Crystal; Space group; Method; Smallest direct bandgap in single-shot GW (G₀W₀) with spin–orbit effects [eV]; Calculated offset of the smallest direct gap above the band gap in G0W0 with SOC [eV]
Ga2GePbS6; Fdd2, No. 43; G0W0 from r²SCAN (with r²SCAN's spin-orbit coupling added); 2.78; 0.00
AlCdGaTe4; I-4, No. 82; G0W0 from r²SCAN (with r²SCAN's spin-orbit coupling added); 2.13; 0.00
KAlO2; Fd-3m; G0W0 from r²SCAN; 6.07; 0.00
AsIn3P2; Cc, No. 9; G0W0 from r²SCAN (with r²SCAN's spin-orbit coupling added); 0.99; 0.00
Ca6HfO8; Fm-3m, No. 225; G0W0 from r²SCAN (with r²SCAN's spin-orbit coupling added); 6.94; 0.00
LiAl2Te3I; Pma2; G0W0 from r²SCAN (with r²SCAN's spin-orbit coupling added); 2.98; 0.00
CdNa2O4Si; Pc, No. 7; G0W0 from r²SCAN (with r²SCAN's spin-orbit coupling added); 5.46; 0.11
ordered Ge0.5Si0.5O2; P3_121, No. 152; G0W0 from r²SCAN (with r²SCAN's spin-orbit coupling added); 8.29; 0.10
Zr3SnO8; P-43m; G0W0 from r²SCAN (with r²SCAN's spin-orbit coupling added); 6.12; 0.05
Cd2Hg2Se3Te; C2, No. 5; G0W0 from r²SCAN (with r²SCAN's spin-orbit coupling added); 0.44; 0.00
Sr2GaGeN; P21/m; G0W0 from r²SCAN (with r²SCAN's spin-orbit coupling added); 1.36; 0.69
ScGaO3; P63cm; G0W0 from r²SCAN (with r²SCAN's spin-orbit coupling added); 5.60; 0.08
Ba3HfNb4O15; P4bm, No. 100; G0W0 from r²SCAN (with r²SCAN's spin-orbit coupling added); 4.08; 0.07
Ca3O7Sn2; Cmcm, No. 63; G0W0 from r²SCAN (with r²SCAN's spin-orbit coupling added); 4.88; 0.00
NaLiZnTe2; P2/m; G0W0 from r²SCAN (with r²SCAN's spin-orbit coupling added); 2.65; 0.00
YAG (Al5O12Y3); Ia-3d, No. 230; G0W0 from r²SCAN (with r²SCAN's spin-orbit coupling added); 7.41; 0.00
Ca2Ti3O8; C2/m; G0W0 from r²SCAN; 5.07; 0.18
chalcopyrite P2SnZn; I-42d, No. 122; G0W0 from r²SCAN (with r²SCAN's spin-orbit coupling added); 1.64; 0.00
O4PbZr; Cmmm, No. 65; G0W0 from r²SCAN (with r²SCAN's spin-orbit coupling added); 2.62; 0.00
HgCd2Te2S; Cmc21; G0W0 from r²SCAN (with r²SCAN's spin-orbit coupling added); 1.14; 0.00
Ge3C6O6N2H14; P2_12_12, No. 18; G0W0 from r²SCAN (with r²SCAN's spin-orbit coupling added); 6.84; 0.01
As2InLiO7; C2, No. 5; G0W0 from r²SCAN (with r²SCAN's spin-orbit coupling added); 5.93; 0.09
B1 PbTe; -; G0W0 from r²SCAN (with r²SCAN's spin-orbit coupling added); 0.30; 0.00
AlSSi; R-3m, No. 166; G0W0 from r²SCAN; 2.53; 0.72
Ca2ScNbO6; P21/c; G0W0 from r²SCAN (with r²SCAN's spin-orbit coupling added); 5.42; 0.00
K2C2O4; Pbam; G0W0 from r²SCAN; 6.68; 0.00
alpha-GaO4P; P3_121, No. 152; G0W0 from r²SCAN (with r²SCAN's spin-orbit coupling added); 8.44; 0.14
C6F8; P21/c; G0W0 from r²SCAN; 6.64; 0.00
elpasolite F6NaRb2Sc; -; G0W0 from r²SCAN (with r²SCAN's spin-orbit coupling added); 11.59; 0.00
P2S3; C2/m, No. 12; G0W0 from r²SCAN; 1.21; 0.51
Mg3O7Zr2; Cmcm, No. 63; G0W0 from r²SCAN (with r²SCAN's spin-orbit coupling added); 5.39; 0.00
Ga5O12Sc3; Ia-3d, No. 230; G0W0 from r²SCAN (with r²SCAN's spin-orbit coupling added); 6.28; 0.00